Simulation summary

Compound, Symmetry, System, Theory, Remark, Result
Cu6In3Al2GaO12, P-31m, -1% biaxial strain in the (0001) plane, DFT (PBE), -, cell volume per atom 12 Å³/atom
Zr2Ti3N5, "R-3m, No. 166", +3% shear strain between [0001] and [1-100], DFT-LDA, -, average DOS within approximately ±0.2 eV of the Fermi level 0.375 states/eV per atom; strain energy 6.416 meV/atom; shear component of the stress tensor 6.809 GPa
FeSe, "P4/nmm, No. 129", "+3% uniaxial strain along [110], other dimensions held", rev-vdW-DF2, doubtful, softest optical mode frequency at q = 0 (negative if unstable) 140.2 1/cm
PbSiGe2, "P-4m2, No. 115", -, PET-OMat-S (machine-learned potential), -, bulk elastic modulus 48 GPa